Calculated properties

a-Si3N4 slab terminated by NH2 (4.3 nm⁻²) and NH (4.3 nm⁻²), reaction [C8H17O3P]H* + MoCl5 → [C8H17O3P]MoCl4* + HCl at a full inhibitor layer of octylphosphonic acid (bound by OctPO3H2 + NH2* → PC8H18O3* + NH3; 4.3 per nm²), less one molecule per cell,, 1.16 nm² supercell
functional: HSE06-D3(BJ)//r2SCAN+rVV10
remark: not checked against measurements; a chelated product may be lower; its edge-sharing tetrahedra may be unusually reactive; one patch of a glass that a learned potential made; the reference layer relaxed to a lower form; the separated products may be too high; the slab has a lower form
reaction energy (from the separated reactants to the separated products): 0.50 eV

reaction Ru(acac)* → Ru* + acac* on Ru/Si-terminated CsCl-type RuSi(110), acac: acetylacetonate
functional: optB88-vdW//rev-vdW-DF2
remark: this method puts whole depositions too far uphill
reaction energy (each species adsorbed separately): 0.72 eV

N2H4* → 2 NH2* on acac-precovered Rh(111) (1.9 acac/nm²), 1.57 nm² cell, acac: acetylacetonate
functional: rev-vdW-DF2
remark: not checked against measurements
reaction energy (each species adsorbed separately): -0.87 eV

reaction Al(dmap)(CH3)* → Al(CH3)* + dmap* on Al-terminated θ-CuAl2(001), dmap: 1-dimethylamino-2-propoxide
functional: rev-vdW-DF2
remark: this method puts whole depositions too far uphill
reaction energy (each species adsorbed separately): 0.22 eV

Si(100)-(2×1), with one H on each dimer atom, etch step (*Si)2(*SiH)SiF + F2(g) → (*Si)2SiF2 + *SiHF (F2 breaking the Si-Si dimer bond), 1.18 nm² cell
functional: HSE06-D3(BJ)//r2SCAN+rVV10
remark: not checked against measurements
reaction energy (from the separated reactants to the product): -8.01 eV
reaction energy (from the separated reactants to the product, at the best site found): -8.05 eV

the reaction Ir(CH2CHCH2)2* + H* → Ir(CH2CHCH2)* + CH3CHCH2* on Al/Ir-terminated IrAl(110)
functional: optB88-vdW//rev-vdW-DF2
remark: this method puts whole depositions too far uphill; a bond is so stretched that an adsorbate may be little more than its pieces
reaction energy (each species adsorbed separately): -0.21 eV

monoclinic ZrO2(-111), hydroxylated (4.5 bridging OH per nm²), reaction O-H* + HfCl4 → O-HfCl3* + HCl at a full inhibitor layer of ethanol (bound by EtOH + OH* → C2H5O* + H2O; 4.5 per nm²), less one molecule per cell,, 1.33 nm² supercell
functional: HSE06-D3(BJ)//r2SCAN+rVV10
remark: not checked against measurements
reaction energy (from the separated reactants to the separated products): -2.21 eV

*MoO(OH) → *MoO2 + *H on Mo5Si3(110) (Si-terminated)
functional: rev-vdW-DF2
remark: this method puts whole depositions too far uphill
reaction energy (each species adsorbed separately): -0.28 eV